Computed values

According to HSE06, CsBa$_{2}$Ta$_{2}$O$_{6}$(BO$_{3}$) (P$\bar{4}$2$_{1}$m) has a computed energy band gap of 3.8 eV. At the G0W0 with spin-orbit coupling level, Cd$_{3}$Sn$_{2}$TeI$_{4}$Br$_{4}$ (P$\bar{3}$m1) shows a computed energy band gap of 1.3 eV. At the HSE06 level, Li$_{2}$H$_{3}$IO$_{6}$ (Cm) shows a computed energy band gap of 4.5 eV. According to r2SCAN, Sr$_{3}$AlHfTaO$_{9}$ (P3m1) has a computed energy band gap of 4.0 eV. At the r2SCAN level, Ba$_{6}$Mg$_{20}$In$_{3}$ (Imm2) shows a computed energy band gap of 0.0 eV. At the r²SCAN+rVV10 level, Li3CuCd6 (P21/m) shows a computed energy band gap of 0.0 eV. According to HSE06, Hf$_{2}$SbN$_{2}$ (C2/m) has a computed energy band gap of 0.0 eV. According to G0W0 with spin-orbit coupling, CaLaAlO$_{4}$ (I4mm) has a computed energy band gap of 5.5 eV. At the r2SCAN level, Ni23Ge6Se4 (C222) shows a computed energy band gap of 0.0 eV. According to HSE06, PbZr2SnSe2S4 (Pmn21) has a computed energy band gap of 1.4 eV. At the r2SCAN level, Ta$_{5}$As$_{4}$ (I4/m) shows a computed energy band gap of 0.0 eV. According to HSE06, Mg$_{4}$CdO$_{5}$ (I4/m) has a computed energy band gap of 4.0 eV. According to HSE06, MoONH (P3m1) has a computed energy band gap of 1.8 eV. According to r²SCANh, YV3O6 (C2/m) has a computed energy band gap of 1.8 eV. At the HSE06+D3 level, GaSCl (R3m) shows a computed energy band gap of 4.0 eV. According to HSE06, TiGe2O6 (P321) has a computed energy band gap of 4.1 eV. At the HSEsol level, GdAg4Ir3(SO4)8 (C2/m) shows a computed energy band gap of 3.5 eV. According to HSE06, tin thiohypodiphosphate (Pc) has a computed energy band gap of 2.6 eV. According to HSE06, CdSe$_{2}$O$_{5}$ (P2$_{1}$/c) has a computed energy band gap of 4.8 eV. At the HSE06 level, HgMo2Te4 (P-6m2) shows a computed energy band gap of 1.1 eV. At the HSE06 level, orthorhombic dicalcium stannide shows a computed energy band gap of 0.4 eV. When it is measured, the band gap is 0.9 eV (PbCl2 type). At the HSE06 level, CaGe2O5 (P-1) shows a computed energy band gap of 4.6 eV. According to HSEsol, MgBe$_{2}$F$_{6}$ (C2/c) has a computed energy band gap of 9.7 eV. At the r²SCAN+rVV10 level, Rb$_{2}$V$_{40}$Sb$_{11}$Se$_{4}$Br$_{2}$ (Imm2) shows a computed energy band gap of 0.0 eV.